Task: estimate the DFT (LDA) result for Cu3In2 [Cmce].
Answer: calculated band gap 0.00 eV

Q: What does MACE-MPA-0 (machine-learned potential) give for Nd2ScNO3 [I4mm] (remark: without LO-TO splitting)?
A: The highest zone-center phonon is 675 cm⁻¹.

Q: What does DFT-HSE06 give for In2AlP2As [P3m1] (-0.8% biaxial strain in the (0001) plane)?
A: The electron effective mass is 0.11 electron masses.

Q: What does r²SCAN+rVV10 give for Hf2ZrCo [Cmc2_1] (uniaxially strained by -2.4% along [100], zero transverse strain)?
A: The calculated band gap is 0.00 eV.